Calculated properties

monoclinic Ga1 In1 O4 Zn1 in P2/m, vacancy-lithium pair (V_O–Li_Zn), Ga and Zn ordered in rows, charge -1, on the O site with 1 Zn at 1.98 Å and 3 In at 2.15 to 2.17 Å, atom: Li with 4 O at 1.92 to 2.05 Å, part of the defect by DFT (r2SCAN) (remark: the vacancy's electrons may be shared out unevenly) -> ground-state q_Bader(Li) 0.86 e